Crystal  Space group  System  Theory  Remark  Result
hexagonal CaPd6Sb4(10-10) surface  P-6m2  -  r²SCAN  -  surface energy 0.79 J/m²
hexagonal Y10In3Bi3  P-62m  wavelength: 633, thickness: 10  PBEsol  -  yellowness b* 5; chroma C* 5; share of sunlight that a flat surface absorbs 50 %; transmittance of daylight through a film 10 nm thick 28 %; width of the hyperbolic range of photon energy 0.00 eV; contrast of the reflectance between polarisations at 633 nm 3 points
orthorhombic Mn2VO5  Pnma  -  r2SCAN+U  -  lowest optical vibration at Γ 79 cm⁻¹
orthorhombic scandium molybdate (Sc2Mo3O12)  Pbcn  -  HSE06  without LO-TO splitting  highest zone-center phonon 1034 cm⁻¹
MnNi3Ga  C2/c  -  r²SCAN  -  volume 11.6 Å³ per atom
tetragonal Mg4Pt2GaGe  P-4m2  -  r²SCAN  -  magnetic moment 0.00 μB per atom
ε-Fe2N-type divanadium carbide  -  -  r²SCAN  -  mean ε2 of the transitions between bands from 800 to 2500 nm 39.3; mean absorption of a small sphere in water from 700 to 1350 nm 4.1 μm² per μm³; mean absorption of a small sphere in water from 400 to 700 nm 11.6 μm² per μm³
tetragonal LaFeRhSi2  P4/nmm  no spin  r²SCAN  -  formation energy -0.78 eV per atom